Compound, Space group, Case, Method, Result
Mg2ZnCo2O5, Imm2, -, HISS, cell volume per atom 11.8 Å³/atom
YTiP2, R-3m, -, PET-MAD-S 1.6 (machine-learned potential), elastic constant C44 87.40 GPa; Poisson's ratio (Hill) 0.241; longitudinal acoustic velocity (polycrystalline average) 6.561 km s⁻¹; aggregate shear-wave velocity VS 3.833 km s⁻¹; elastic Debye temperature θD 475.6 K
MgLi2SiSe4, I-42m, -, DFT-PBEsol, directionally averaged hole effective mass (harmonic mean) 1.208 mₑ; Hill-averaged shear modulus GH 14.49 GPa; VRH-averaged elastic modulus E 38.52 GPa; elastic constant C11 55.15 GPa; elastic constant C12 37.03 GPa
LuCoPO, P4/nmm, "under biaxial strain of +1.5% in the (001) plane, other dimensions fixed", DFT-HSE06, N(E) within ~0.2 eV of EF 0.139 states/eV per atom; DOS spin polarization near EF 32.23 %; largest local magnetic moment (spin contribution) 0.764 μB; E(ε) − E(0) 6.314 meV/atom; mean biaxial stress (tension positive) 4.752 GPa
CdPbSe2, Pmc2_1, -, DFT (LDA), cell volume per atom 30.3 Å³/atom
C14 Be2W, P6_3/mmc, -, DFT-PBEsol, N(E) within ~0.4 eV of EF 0.245 states/eV per atom
SrZn3Al, I4mm, -, DFT-r2SCAN, enthalpy of formation -0.25 eV/atom
Ge4SnC3, P3m1, -, DFT (LDA), cell volume per atom 15.0 Å³/atom